a-InZnO (In:Zn = 5:1), In atom (bonded to 6 O; to 5 O without the defect; 3.37 Å from the defect) at interstitial H (charge +1; as a hydroxyl; nearest metals Zn at 2.5 Å, In at 2.6 Å, In at 2.7 Å, In at 2.9 Å and In at 3.1 Å); LAK on r2SCAN geometries (remark: such values missed their lab check, which had only other elements; a learned potential made the glass); quadrupole coupling C_Q of ¹¹⁵In 222 MHz